Task: estimate the r2SCAN+rVV10//rev-vdW-DF2 result for the reaction SiH2Cl* → SiH2* + Cl* on Ir(111) (remark: the same calculation in rev-vdW-DF2 missed its lab check; further bonds break past the saddle).
Answer: activation energy from the adsorbed reactant 0.35 eV

Task: estimate the RPBE//rev-vdW-DF2 result for HCl* → Cl* + H* on Si-terminated tetragonal WSi2(112).
Answer: activation energy from the adsorbed reactant 0.28 eV and saddle-point energy with respect to the gaseous reactant 0.29 eV

Q: What does rev-vdW-DF2 give for the reaction CH3CHC* → CH2CHC* + H* on Al-terminated Al3Ti(110) (remark: this method missed its lab check)?
A: The activation energy from the adsorbed reactant is 1.33 eV.

Q: What does r2SCAN+rVV10//rev-vdW-DF2 give for the reaction cyclo[CCHCHCHCHCH]* → cyclo[CCCHCHCHCH]* + H* on Mo(110) (remark: the same calculation in rev-vdW-DF2 missed its lab check)?
A: The activation energy from the adsorbed reactant is 0.88 eV.

Q: What does rev-vdW-DF2 give for dissociation of adsorbed cyclo[C(CH2CH3)CH2CH2CH2CH] into cyclo[C(CH2CH3)CH2CH2CHCH]* and H* on Ru(10-15) (remark: this method missed its lab check)?
A: The activation energy from the adsorbed reactant is 0.22 eV and the saddle-point energy with respect to the gaseous reactant is -1.95 eV.

Q: What does RPBE//rev-vdW-DF2 give for loss of one H atom from adsorbed C2H4 to the surface, forming CH2CH* and H*, on Si-terminated MoSi2(112) in the tetragonal phase (remark: the surface itself rearranges)?
A: The activation energy from the adsorbed reactant is 1.33 eV and the saddle-point energy with respect to the gaseous reactant is 0.62 eV.

Task: estimate the r2SCAN+rVV10//rev-vdW-DF2 result for the transfer of one chlorine atom from adsorbed MoO(NH)Cl to the Mo/N-terminated β-Mo2N(001) surface to leave adsorbed MoO(NH) (remark: the same calculation in rev-vdW-DF2 missed its lab check; the program warned about an electronic state).
Answer: activation energy from the adsorbed reactant 0.28 eV

Task: estimate the rev-vdW-DF2 result for the loss of one H atom from adsorbed CH3CCHC(CH3)O to the Co/Si-terminated CoSi(100) surface, leaving CH3CCHC(CH2)O* and H* (remark: this method missed its lab check).
Answer: activation energy from the adsorbed reactant 0.53 eV

Task: estimate the rev-vdW-DF2 result for the reaction Al(CH3)* → Al* + CH3* on Al-terminated RuAl(100) (remark: this method missed its lab check).
Answer: activation energy from the adsorbed reactant 0.18 eV

Q: What does r2SCAN+rVV10//rev-vdW-DF2 give for the elementary step CH3CH(CH3)NH* + * → CH3CH(CH3)N* + H* on θ-CuAl2(001) with Al termination (remark: the same calculation in rev-vdW-DF2 missed its lab check)?
A: The activation energy from the adsorbed reactant is 1.39 eV.

Q: What does RPBE//rev-vdW-DF2 give for dissociation of adsorbed cyclo[CH2CH2CH2CHCH] into cyclo[CH2CH2CHCHCH]* and H* on Co(0001) (remark: the reactant is unbound in this method, so this means little)?
A: The activation energy from the adsorbed reactant is 0.61 eV.

Q: What does r2SCAN+rVV10//rev-vdW-DF2 give for C2H2* dissociation to CHC* and H* on NiSi(010) with mixed Ni/Si termination (indexed with b < a < c) (remark: the same calculation in rev-vdW-DF2 missed its lab check)?
A: The activation energy from the adsorbed reactant is 1.56 eV and the saddle-point energy with respect to the gaseous reactant is -1.56 eV.

Task: estimate the RPBE//rev-vdW-DF2 result for the decomposition of adsorbed TiF to Ti and F adatoms over aluminum-terminated gamma-TiAl(110) (remark: may include the slab's own magnetism).
Answer: activation energy from the adsorbed reactant 1.14 eV

Q: What does RPBE//rev-vdW-DF2 give for NH2(ads) → NH(ads) + H(ads) on the Ni(111) surface?
A: The activation energy from the adsorbed reactant is 0.87 eV.

Q: What does rev-vdW-DF2 give for the reaction RuH2(PF3)* → RuH(PF3)* + H* on Ru/Si-terminated CsCl-type RuSi(110) (remark: this method missed its lab check)?
A: The activation energy from the adsorbed reactant is 0.51 eV.

Task: estimate the rev-vdW-DF2 result for the loss of one H atom from adsorbed CH2CHCH2 to the Al/Co-terminated CoAl(110) surface, leaving CH2CHCH* and H* (remark: this method missed its lab check).
Answer: activation energy from the adsorbed reactant 0.55 eV